## hexagonal CsLuTe2 (P6_3/mmc)
r2SCAN results
average electron effective mass: 0.44 m0

## monoclinic As4Ca2In2Sr (C2/m)
PBEsol results
remark: doubtful: the gap is so narrow that the bands may be inverted
average electron effective mass: 0.29 m0

## monoclinic Cl5Cs4I7Pb4 (Pm)
PBEsol results
average electron effective mass: 0.77 m0

## monoclinic BaBiCuSe3 (P2_1/m)
PBEsol results
average electron effective mass: 0.26 m0

## orthorhombic FH4K5 (Immm)
r2SCAN+rVV10 results
average electron effective mass: 0.66 m0

## triclinic Cd3MgN8Ti4 (P1)
optB88-vdW results
average electron effective mass: 1.46 m0

## monoclinic Cl4LiTl (C2/m), two-dimensional (2D) nanosheet, 2 monolayers
r2SCAN+D3(BJ) results
average electron effective mass: 0.54 m0

## TiWO5 (Cm)
MS0 results
average electron effective mass: 0.86 m0